BaLi₄As₂(112̄0) (R3̄m), 11.1 Å thick film by r²SCAN -> surface energy 0.76 J/m2
SrRbCl₃(100) (Pnma), 7.9 Å thick film by GGA-PBEsol -> surface energy 0.26 J/m2
ZrRhCuIn (F-43m), (110) surface, 9.1 Å film by r2SCAN+D3(BJ) -> surface energy 1.90 J/m2
ordered Rb₀.₅Na₀.₅HgBr₃(112̄0) (R3̄), 10.7 Å thick film by PET-OMat-S (machine-learned potential) (remark: doubtful: the cells may differ in a second way, such as a distortion that only some of them made, so their differences needn't come from the stated change) -> surface energy 0.02 J/m2
CsO3 (P21/c), (010) surface, 9.0 Å film by MACE-MPA-0 (machine-learned potential) -> surface energy 0.14 J/m2
GaV₃C(110) (Cmcm), 11.3 Å thick film by r2SCAN+SOC (remark: doubtful: it includes the strain energy of another functional's geometry) -> surface energy 2.97 J/m2
ordered Cd₀.₄Hg₀.₂Zn₀.₄Se(112̄0) (R3m), 8.3 Å thick film by r²SCAN -> surface energy 0.29 J/m2
Ti4Mo (P21/m), (010) surface, 6.5 Å film by GGA-PBEsol -> surface energy 2.11 J/m2
Zr2Rh2Ag (P4/mbm), (100) surface, 7.5 Å film by SevenNet-l3i5 (machine-learned potential) -> surface energy 1.58 J/m2
La3Cu (Pnma), (100) surface, 10.5 Å film by GGA-PBEsol -> surface energy 0.93 J/m2
rammelsbergite (nickel diarsenide) (Pnnm), (100) face, 11.8 Å thick film by GGA-PBEsol -> surface energy 1.46 J/m2
In₂Pd₄Ca(100) (P4₂/mnm), 3.9 Å thick film by r2SCAN+rVV10 -> surface energy 1.45 J/m2